Computed values

bare NiAl(110), reacted B2H6 (split into B2H5 (on Al and Ni) and H (on Ni)), coverage 1.08 per nm² by r²SCAN on r²SCAN+rVV10 geometries (remark: other products may be lower) => Φ (with adsorbate) 4.52 eV
pristine W(110), intact adsorbed MoO2Cl2, at a coverage of 0.88/nm² by r²SCAN on r²SCAN+rVV10 geometries (remark: partly dissociated, with a bond stretched by over 18%; at best metastable, as a reacted form is lower) => Φ (with adsorbate) 5.13 eV
pristine Ir(111), intact adsorbed Ru(EtCp)2, at a coverage of 0.98/nm² by r²SCAN on r²SCAN+rVV10 geometries (remark: partly dissociated, with a bond stretched by over 18%; at best metastable, as a reacted form is lower) => Φ (with adsorbate) 3.35 eV
Ru(0001), with a quarter layer of O in hcp hollows (2×2), reacted SiH3 (split into SiH2 (on O and Ru) and H (on Ru)), coverage 0.99 per nm² by r²SCAN on r²SCAN+rVV10 geometries (remark: other products may be lower) => Φ (with adsorbate) 5.30 eV
bare NiSi (010) substrate (Pnma axes, b < a, c), intact adsorbed MeSH, at a coverage of 0.89/nm² by r²SCAN on r²SCAN+rVV10 geometries (remark: the thin slab distorts; the surface is metastable, as it has a lower form; at best metastable, as a reacted form is lower) => Φ (with adsorbate) 3.95 eV
clean RuAl(110) surface, reacted HCOOH (split into CHO2 (on Al and Ru) and H (on Ru)), at a coverage of 1.00/nm² by r²SCAN on r²SCAN+rVV10 geometries (remark: other products may be lower) => Φ (with adsorbate) 4.80 eV
clean C54-TiSi2(001) slab, reacted Pt(MeCp)Me3 (split into C3H9Pt (on Si and Ti) and C6H7 (on Ti)), at a coverage of 0.64/nm² by r²SCAN on r²SCAN+rVV10 geometries (remark: the thin slab distorts; the surface is metastable, as it has a lower form; other products may be lower) => Φ (with adsorbate) 3.51 eV
bare Mo(110), intact adsorbed NF3, coverage 0.89 per nm² by r²SCAN on r²SCAN+rVV10 geometries (remark: at best metastable, as a reacted form is lower) => Φ (with adsorbate) 4.51 eV